DFT-r2SCAN run on monoclinic K2LaYO4 [#10], +1.12% shear, axes [010] and [001] finished: mean distance to the nearest neighbour = 2.458 Å, shortest distance from La to its first shell of neighbours = 2.426 Å, longest distance from La to its first shell of neighbours = 2.446 Å
DFT-r2SCAN run on Rh3Ag2Sb [P-3m1], +2.4% biaxial strain in the (0001) plane, other dimensions held finished: mean distance to the nearest neighbour = 2.733 Å, shortest distance from Ag to its first shell of neighbours = 2.730 Å, longest distance from Ag to its first shell of neighbours = 3.312 Å
DFT-HSE06 run on rhombohedral SrZrN2 [#166], biaxially strained by +3.6% in the (0001) plane, cell otherwise fixed finished: mean distance to the nearest neighbour = 2.416 Å, shortest distance from Sr to its first shell of neighbours = 2.693 Å, longest distance from Sr to its first shell of neighbours = 2.693 Å
DFT-r2SCAN run on tetragonal Ti3RuAg4 [#123], fixed Ti3RuPd4 cell finished: mean distance to the nearest neighbour = 2.683 Å, mean distance from the Ag site to its 14 nearest neighbours = 2.885 Å
DFT-r2SCAN run on tetragonal Ca2ZnO2ClBr [#107], fixed Sr2ZnO2ClBr cell finished: mean distance to the nearest neighbour = 2.385 Å, mean distance from the Ca site to its 4 nearest neighbours = 2.529 Å
DFT-r2SCAN run on trigonal ordered In0.25Al0.75P0.75Sb0.25 [#156], fixed InAl3P3As cell finished: mean distance to the nearest neighbour = 2.386 Å, mean distance from the Sb site to its 4 nearest neighbours = 2.544 Å
DFT-HSE06 run on Ruddlesden-Popper Ba2SnO4, +1.5% shear, axes [001] and [100] finished: mean distance to the nearest neighbour = 2.229 Å, shortest distance from O to its first shell of neighbours = 2.058 Å, longest distance from O to its first shell of neighbours = 2.076 Å
DFT-r2SCAN run on hexagonal Be [#194], +1.8% shear, axes [0001] and [11-20] finished: mean distance to the nearest neighbour = 2.192 Å, shortest distance from Be to its first shell of neighbours = 2.192 Å, longest distance from Be to its first shell of neighbours = 2.266 Å